Computed values

Q: What does DFT-r2SCAN give for S_C at the Si core of the vacancy-type Frank partial in silicon carbide in P6$_{3}$mc, hexagonal (4H, 1/4[0001] Burgers vector, ⟨11-20⟩ line, (0001) fault, lowest core configuration found, one defect per 12.3 Å of dislocation line)?
A: The nearest-neighbor distance of S in bulk, q = +2 is 2.18 Å and the net charge on the sulfur atom from Löwdin population analysis, for the bulk defect with total charge +2 is 0.00 e.

Q: What does DFT-r2SCAN give for S_Si at the 60° perfect dislocation in silicon in Fd$\bar{3}$m, cubic (Burgers vector 1/2⟨110⟩, line along ⟨110⟩, glide plane (111), core structure: glide set, with a 5/7 ring and its core atoms paired along the line, one defect per 15.4 Å of line)?
A: The nearest-neighbor distance of S in bulk, q = +1 is 2.44 Å, the net charge on the sulfur atom from Löwdin population analysis, for the bulk defect with total charge +1 is -0.08 e and the Hirshfeld magnetic moment of S in the bulk in charge state +1 is 0.06 Bohr magnetons.